DFT results

formula & symmetry & case & functional & remark & result \\
\hline
Si(111) with a monolayer of H (one on each outermost Si atom) & - & etch step (*Si)GeCl3 + HF(g) + H2O(g) → *SiH + GeCl3F(g) + H2O(g) (HF breaking the last Ge-Si back bond, with H2O as the proton's relay), 1.15 nm² surface cell & transition-state theory on HSE06-D3(BJ)//r2SCAN+rVV10 & r2SCAN+rVV10 missed its lab check on barriers & log10 of the rate constant in s⁻¹ for reaction from the adsorbed state at 25 °C -37.3; log10 of the rate constant in s⁻¹ for reaction from the adsorbed state at 250 °C -16.8; log10 of the rate constant in s⁻¹ for reaction from the adsorbed state at 600 °C -5.9 \\
amorphous indium-zinc oxide (1:5 In:Zn) & - & Zn atom (bonded to 4 O; 3.90 Å from the defect) at an O vacancy (charge 0; the missing O was bonded to 4 Zn; nearest metals Zn at 1.7 Å, Zn at 1.8 Å, Zn at 1.9 Å, Zn at 2.1 Å and Zn at 3.2 Å) & HSE06 on r2SCAN geometries & such values missed their lab check; a learned potential made the glass; it may ionize in a larger cell; the sign means little, as η is near 1 & QCC C_Q for Zn-67 11.9 MHz \\
rhombohedral BaTiO₃ & - & Ru on the Ti site & HSE06 hybrid DFT & less sure for a partly filled d or f shell; the host's gap is unsure & E(3+/2+) - E_VBM 0.35 eV; E_CBM - E(3+/2+) 3.81 eV; E(2+/+) - E_VBM 0.63 eV; E_CBM - E(2+/+) 3.53 eV; E(+/0) - E_VBM 2.04 eV; E_CBM - E(+/0) 2.12 eV \\
the aqueous cleavage of the Si-Si bond of SiH2(SiH3)-SiH3 (a cluster model of silicon) by HF & - & 4 further explicit waters, etchant at 1 mol/L, direct path with no adduct & ωB97M-V/C-PCM//B3LYP-D4 & this method missed its lab check & ΔG of the reactant complex vs. separated reactants (25 °C) 37.8 kJ/mol; Gibbs free energy of the transition state (Si–F formation, Si–Si cleavage and 3 H transfers) relative to the separated reactants at 25 °C 117.6 kJ/mol; relative Gibbs energy of the post-reaction complex (25 °C, separated reactants as zero) -42.9 kJ/mol \\
alpha-quartz SiO₂ & P3₂21 & defect pair of Mg on the Si site and a Li interstitial defect, lowest-energy structure taken separately for each charge & DD-r2SCAN & the spin is unsure; the supercell may bias an open shell's anisotropy; not checked against measurements & dE_f/dε_∥ ((001) biaxial strain, tension positive, charge state +1, E_F = E_VBM) -89 meV/%; rate of change of the formation energy with uniaxial-stress tensile strain along [100], q = +1, Fermi energy at the valence band edge, lowest value over orientations -60 meV/%; upper limit over orientations of the formation energy vs. tensile strain slope, uniaxial stress along [100], charge +1, Fermi energy at the valence band edge 7 meV/% \\
Re & P63/mmc & free-standing 0.48 nm thick (10-10) film, 4 atomic layers, both faces Re-terminated and cut 0.80 Å above the next layer, 300 K, current along [0001] & r2SCAN meta-GGA & not checked against measurements & width-normalised ballistic conductance for a chemical potential shift of -0.2 eV 7.98 G₀/nm; width-normalised ballistic conductance for a chemical potential shift of -0.1 eV 7.53 G₀/nm; width-normalised ballistic conductance for a chemical potential shift of +0.1 eV 7.09 G₀/nm; width-normalised ballistic conductance for a chemical potential shift of +0.2 eV 7.62 G₀/nm \\
fluorinated bixbyite Y2O3(111), with 9.3 F per nm² & - & etch step *YF2 + *O + HF(g) + HF(g) → *YF2-F + *O-H + HF(g) (HF splitting its H-F bond over YF2 and O, with a second HF as the proton's relay), at a site with one Y that starts bonded to O at 2.20, O at 2.22, O at 2.28, O at 2.33, F at 2.29 and F at 2.38 Å, 1.94 nm² cell & r2SCAN+rVV10 & not checked against measurements; the surface has many forms, and lower ones may exist & total adsorption energy of the two co-adsorbed reactants (negative for exothermic adsorption) -1.36 eV; E_rxn (non-interacting products minus non-interacting reactants) -1.62 eV; relative energy of the adsorbed product state (separated reactants = 0) -2.45 eV; desorption energy of the gas-phase product 0.82 eV \\
Ga vacancy near the HfO₂/GaAs(110) interface & - & 1.1 Å into the GaAs from interface 2, the lower (110) face of GaAs against HfO2, at a site bonded to 3 As + 1 O, Fermi level at the VBM of GaAs, against α-Ga & HSE06 hybrid DFT & one site in one model; includes a wider rearrangement of the stack; not converged with the cell's size; a hybrid's energy for a metal is a doubtful reference; not checked against measurements & formation energy, charge state -2 4.13 eV; formation energy, charge state -3 4.46 eV \\
P-site-doped GaP (F-43m) with 7.7×10²⁰ Se atoms per cm³ (3.12% of that sublattice) & - & regularly spaced neutral dopants, constrained to the pristine r2SCAN cell, no SO coupling & LAK on r2SCAN geometries & the same calculation in HSE06 missed its lab check & Drude effective mass of the dopant-free host with as many conduction electrons, modelled with rigid bands 0.443 mₑ; unscreened plasma energy of the undoped host in the rigid-band approximation at the same electron concentration 1.55 eV \\
fluorinated rutile TiO₂(110) after reconstruction, featuring terminal and bridging F, where each of 5.2 O per nm² is replaced by 2 F & - & reaction O(surface) + 2 HF(g) → 2 F(surface) + H2O(g), 1.15 nm² surface cell & RPBE//r2SCAN+rVV10 & not checked against measurements; a rebuilt layer, which a real surface needn't reach; sensitive to the slab's thickness & mean ΔE_rxn from 3.5 nm⁻² up to this coverage -0.80 eV \\
Cl diffusion along the coincidence interface of Cu(111) with C-terminated 3C-SiC(-1-1-1) & - & matched at 13:9 surface cells, rotated by 13.9°, SiC strained by -1.4% and -1.4% & r2SCAN meta-GGA & this method missed its lab check; an idealized interface & diffusion barrier of the Cl_CuV_Cu pair along [1̄01] 1.75 eV; diffusion barrier of the Cl_CuV_Cu pair along [12̄1] 1.75 eV \\
clean Pd(111) single-crystal surface & - & ordered monolayer of the thiol C12H26S (R-SH → RS* + ½ H2, R = dodecyl), 4.36 × 10¹⁴ molecules/cm², 2 per cell & BEEF-vdW on rev-vdW-DF2 geometries & this kind of calculation missed its lab check; r2SCAN+rVV10's magnetism here may be an artefact; such changes were mostly too negative & work function shift relative to the uncoated surface -1.48 eV \\
amorphous InGaZnO_x (In/Ga/Zn molar ratio 1/2/1) & - & O atom (bonded to 1 In and 2 Ga at 1.85 to 2.07 Å), non-defective cell, melt-quench realization 6 & r2SCAN with semicore states & such values missed their lab check; a learned potential made the glass & ¹⁷O quadrupole coupling C_Q (eQV_zz/h) 5.93 MHz \\
reaction Pt(CH3)3(Cp)* → Pt(CH2)(CH3)2(Cp)* + H* on Si-terminated PtSi(011) (axes b < a < c) precovered with 5.7 Cl per nm² & - & surface cell area 1.58 nm² & optB88-vdW//rev-vdW-DF2 & the same calculation in rev-vdW-DF2 missed its lab check on clean surfaces' barriers; the surface itself rearranges; the layer rearranges into a higher form than its reference, and a lower one may exist & energy barrier for the surface reaction from the adsorbed initial state 2.66 eV; E_a,app (from the gas-phase reactant) 2.06 eV \\
Ni at the Σ13(510)[001] symmetric tilt GB in bcc Mo & - & with 1.32 solute atoms per square nanometre & r2SCAN meta-GGA & this method missed its lab check & minimum segregation energy over all sites, relative to the most stable bulk Mo site (negative if bound) -1.63 eV \\
single W adatom on bare CoSi2(111), ending in a Si-Co-Si trilayer & - & - & r2SCAN+rVV10 & this method missed its lab check on metal adatoms & adatom adsorption energy, E_ads = E(slab+atom) − E(slab) − E(atom) -7.735 eV \\
hexagonal La₂O₃ & - & C on the La site, M_tot = 2 μ_B at q = +3, M_tot = 1 μ_B at q = +2 & DD-r2SCAN & the same atoms are lower as another defect; the host also self-traps holes; such values missed their lab check & Franck-Condon photoionization energy for hole release from charge +3 2.26 eV \\
decomposition of surface-bound Al(C₂H₅)Cl to surface-bound AlCl and C₂H₅ on aluminum-terminated NiAl(100) & - & - & harmonic transition-state theory on rev-vdW-DF2 & this method missed its lab check on barriers & log10 k_fwd (s⁻¹) at 200 °C 8.7; log10 k_fwd (s⁻¹) at 300 °C 9.3; log10 k_fwd (s⁻¹) at 400 °C 9.8; log10 of the reverse rate coefficient in s⁻¹ per surface site at 300 °C, for unit coverages of the reacting species 4.8 \\
Si dangling bond (backed by three O) with added NH2 near the interface of SiO2 on Si0.75Ge0.25(110) strained to Si & - & 4.3 angstroms inside the SiO₂ (amorphous) from interface 2 & r2SCAN meta-GGA & one site in one model; this method missed its lab check & N-H bond distance, charge state 0 1.005 angstrom; harmonic wavenumber of the N-H stretching vibration for charge state 0 3651 cm^-1; anharmonic ν(N-H), q = 0 3514 cm^-1; harmonic N–deuterium stretch wavenumber, q = 0 2668 cm^-1; anharmonic N-deuterium stretching vibrational frequency in the 0 charge state 2594 cm^-1 \\
the reaction CHCHCHCHCH* → CHCHCHCHC* + H* on Al/Ru-terminated RuAl(110) & - & - & rev-vdW-DF2 & this method missed its lab check & energy barrier for the surface reaction from the adsorbed initial state 0.11 eV \\
an O vacancy with 2 N in place of 2 O beside it near the interface of amorphous Al2O3 on amorphous In3GaZn2O8 & - & 0.4 Å into the amorphous In3GaZn2O8 from interface 1 & TASK & one site in one model; the glass itself may hold the carrier; involves a charge at which two N have bonded as N2 or its anion; includes a wider rearrangement of the stack; an unsure charge correction; the same calculation in HSE06 missed its lab check & (+6/+5) charge transition level above the VBM of amorphous In₃GaZn₂O₈ 0.37 eV; (+5/+1) charge transition level above the VBM of amorphous In₃GaZn₂O₈ 0.73 eV \\
substitutional chlorine impurity (Cl_O) in amorphous In-Ga-Zn-O of composition In:Ga:Zn = 10:1:1 & - & site-averaged & r2SCAN meta-GGA & a learned potential made the glass; not checked against measurements; the sites that gave a value needn't be typical; some of the neutral vacancies are shallow in r2SCAN, and may ionise in a larger cell & Fermi level, counted upwards from the conduction band minimum, at which the ion takes two electrons and parts into a neutral O vacancy and a distant ion (charge +1) 0.69 eV \\
bare α-Al₂O₃ (0001) substrate & - & C atom (in C11H10Co2O5; bonded to 3 H and C; one of 3 alike) of the adsorbed product of the step CCTBA → CO* + C11H10Co2O5* (CCTBA dissociates at its Co-C bond), adsorption density 0.73 nm⁻² & PBEsol ΔSCF on r2SCAN+rVV10 geometries & its lab check passed, but had no case like this; the product may have lower forms & C 1s core-level binding energy (CLBE, from the surface's pre-adsorption vacuum level, aligned to one measured peak) 289.78 eV \\
Ru & P63/mmc & interstitial Ar, most stable site, Ar next to 4 Ru, Ar taken from Ar gas & r2SCAN+rVV10 on rescaled r2SCAN geometries & not checked against measurements; the small cell strains the interstitial, raising its energy & E_sol (no ZPE) 14.06 eV; zero-point-corrected dissolution energy (zero-point term from r²SCAN) 14.14 eV \\